a-InGaZnO<sub>4</sub>, In atom (bonded to 6 O; 3.60 Å from the defect) at an O vacancy holding two H (charge +2; as one H on metal and a hydroxyl; the missing O was bonded to 2 Ga and 1 Zn; nearest metals Ga at 1.8 Å, Ga at 1.9 Å, Zn at 2.5 Å, Zn at 3.9 Å and Ga at 3.9 Å)
functional: r²SCAN
remark: such values missed their lab check, which had only other elements; a learned potential made the glass
¹¹⁵In quadrupole coupling C_Q (eQV_zz/h): -122 MHz
asymmetry η<sub>Q</sub> of the quadrupole coupling tensor: 0.43